According to phonons alone in r²SCAN, at 300 K, orthorhombic BN$_{2}$Ti$_{4}$ (Cmcm, orthorhombic) (spin-orbit: if heavy) has a phonon contribution to the electrical resistivity at room temperature of 35.12 uOhm cm and an electron MFP at room temperature (r²SCAN, incl. SOC correction if any) of 5.1 nm.